Crystal  Space group  System  Method  Remark  Result
RhAl  Pm-3m  vacancy-mediated migration of Mg, on Rh's site, paired with a vacancy of Rh  DFT (r2SCAN)  not checked against measurements; an upper bound; activation energies built on it missed their lab check  migration barrier in all three dimensions 3.76 eV; peak energy of the highest impurity–vacancy exchange step, measured from the most strongly bound impurity–vacancy pair 1.61 eV
WC  P-6m2  vacancy-mediated migration of Ir, on C's site, paired with a vacancy of C  DFT (r2SCAN)  not checked against measurements; activation energies built on it missed their lab check  in-plane migration barrier, (001) plane 4.23 eV; upper limit on the migration energy for diffusion in all three dimensions 5.10 eV; peak energy of the highest impurity–vacancy exchange step, measured from the most strongly bound impurity–vacancy pair 4.23 eV